| Compound | Symmetry | Theory | Volume [A^3/atom] |
|---|---|---|---|
| BaPdO₂ | P4/mmm | MACE-MPA-0 (machine-learned potential) | 17 |